Calculated properties

crystal	case	method	remark	result
amorphous gallium-zinc oxide (5:1 Ga:Zn)	O atom (bonded to 2 Ga and 1 Zn; 2.87 Å from the defect) at interstitial H (charge -1; as a hydroxyl; nearest metals Zn at 2.5 Å, Ga at 2.5 Å, Zn at 2.6 Å, Ga at 2.8 Å and Ga at 3.0 Å)	LAK on r2SCAN geometries	such values missed their lab check; a learned potential made the glass; metals trap two of the electrons	oxygen-17 quadrupolar coupling C_Q 5.15 MHz
InGaZnO$_{4}$ quenched into the amorphous state at 270 K ps⁻¹	O atom (bonded to 2 In and 1 Ga; 3.28 Å from the defect) at an O vacancy with one H 4.0 Å away (charge -1; as H on metal; the missing O was bonded to 2 In and 1 Ga; the metals nearest to the vacant site are Zn at 1.7 Å, In at 2.0 Å, In at 2.5 Å, Zn at 3.0 Å and Ga at 3.5 Å)	r²SCAN	such values missed their lab check; a learned potential made the glass; it may ionize in a larger cell; metals trap two of the electrons, and in HSE06 such forms are almost never as stable as charge +1	oxygen-17 quadrupolar coupling C_Q 5.67 MHz; quadrupolar asymmetry parameter η$_{Q}$ 0.34
amorphous In-Ga-Zn oxide (In:Ga:Zn = 5:1:3)	O atom (bonded to 3 In and 1 Zn; 3.64 Å from the defect) at an O vacancy (charge +2; the missing O was bonded to 2 In and 2 Zn; nearest metals Zn at 2.4 Å, In at 2.6 Å, Zn at 2.6 Å, In at 2.7 Å and In at 3.3 Å)	HSE06 on r2SCAN geometries	such values missed their lab check; a learned potential made the glass; includes a lasting rearrangement of the glass; the sign means little, as η is near 1	oxygen-17 quadrupolar coupling C_Q 3.77 MHz
amorphous In-Ga-Zn oxide (In:Ga:Zn = 1:1:2)	O atom (bonded to 2 In and 2 Zn; 3.10 Å from the defect) at an O vacancy holding one H (charge -1; as H on metal; the missing O was bonded to 2 In and 2 Zn; nearest metals Zn at 1.9 Å, In at 2.1 Å, Zn at 2.7 Å, In at 3.0 Å and Ga at 3.2 Å)	LAK on r2SCAN geometries	such values missed their lab check; a learned potential made the glass; metals trap two of the electrons, and in HSE06 such forms are almost never as stable as charge +1; the sign means little, as η is near 1	oxygen-17 quadrupolar coupling C_Q 1.72 MHz
amorphous gallium-zinc oxide (2:1 Ga:Zn)	O atom (bonded to 2 Ga and 1 Zn at 1.88 to 1.99 Å), undefected host, quenched structure no. 7	r²SCAN	such values missed their lab check; a learned potential made the glass	oxygen-17 quadrupolar coupling C_Q 2.68 MHz; quadrupolar asymmetry parameter η$_{Q}$ 0.13
amorphous indium gallium zinc oxide with an atomic ratio of In:Ga:Zn = 1:3:6	O atom (bonded to 1 Ga and 3 Zn; 3.02 Å from the defect) at interstitial H (charge +1; as a hydroxyl; nearest metals Ga at 2.4 Å, Ga at 2.5 Å, Zn at 2.6 Å, Zn at 2.7 Å and Ga at 2.9 Å)	r²SCAN	such values missed their lab check; a learned potential made the glass	oxygen-17 quadrupolar coupling C_Q -3.43 MHz; quadrupolar asymmetry parameter η$_{Q}$ 0.18
amorphous indium gallium zinc oxide with an atomic ratio of In:Ga:Zn = 2:3:1	O atom (bonded to 1 In and 2 Ga; 3.41 Å from the defect) at interstitial H (charge +1; as a hydroxyl; nearest metals Ga at 2.6 Å, In at 2.7 Å, In at 2.7 Å, Zn at 3.2 Å and Ga at 3.2 Å)	LAK on r2SCAN geometries	such values missed their lab check; a learned potential made the glass; includes a lasting rearrangement of the glass	oxygen-17 quadrupolar coupling C_Q 4.34 MHz
amorphous indium gallium zinc oxide with an atomic ratio of In:Ga:Zn = 1:2:1	O atom (neighbours Ga at 1.80 Å (which has 4 O), Zn at 1.91 Å (4 O), Ga at 1.97 Å (4 O); 2.47 Å from the defect) at interstitial H (charge -1; as H on metal; nearest metals Ga at 1.6 Å, Zn at 2.1 Å, In at 2.8 Å, Zn at 3.0 Å and Zn at 3.2 Å)	r²SCAN	such values missed their lab check; a learned potential made the glass; usually not the lowest form at this charge	oxygen-17 quadrupolar coupling C_Q 5.13 MHz; quadrupolar asymmetry parameter η$_{Q}$ 0.45
amorphous indium-zinc oxide (5:1 In:Zn)	O atom (bonded to 4 In; 2.92 Å from the defect) at an O vacancy (charge +2; the missing O was bonded to 3 In; nearest metals In at 2.5 Å, In at 2.6 Å, In at 2.6 Å, In at 3.4 Å and In at 3.4 Å)	LAK on r2SCAN geometries	such values missed their lab check; a learned potential made the glass; the sign means little, as η is near 1	oxygen-17 quadrupolar coupling C_Q 3.55 MHz
amorphous indium-zinc oxide (2:1 In:Zn)	O atom (bonded to 3 In and 1 Zn; 3.12 Å from the defect) at an O vacancy holding one H (charge -1; as H on metal; the missing O was bonded to 3 In; nearest metals In at 1.7 Å, In at 2.3 Å, In at 2.5 Å, In at 3.0 Å and In at 3.0 Å)	HSE06 on r2SCAN geometries	such values missed their lab check; a learned potential made the glass; the structure isn't a minimum in HSE06; it may ionize in a larger cell; metals trap two of the electrons, and in HSE06 such forms are almost never as stable as charge +1	oxygen-17 quadrupolar coupling C_Q -2.83 MHz
amorphous indium-gallium oxide (2:1 In:Ga)	O atom (bonded to 2 In and 1 Ga at 1.76 to 2.16 Å), undefected host, quenched structure no. 7	HSE06 on r2SCAN geometries	such values missed their lab check; a learned potential made the glass; the sign means little, as η is near 1	oxygen-17 quadrupolar coupling C_Q 5.80 MHz
amorphous indium gallium zinc oxide with an atomic ratio of In:Ga:Zn = 3:1:2	O atom (bonded to 3 In and 1 Ga; to 2 In and 2 Ga without the defect; 3.57 Å from the defect) at an O vacancy (charge +2; the missing O was bonded to 2 In, 1 Ga and 1 Zn; nearest metals In at 1.9 Å, Ga at 2.0 Å, In at 2.6 Å, In at 2.9 Å and Zn at 3.2 Å)	HSE06 on r2SCAN geometries	such values missed their lab check; a learned potential made the glass; includes a lasting rearrangement of the glass	oxygen-17 quadrupolar coupling C_Q 2.30 MHz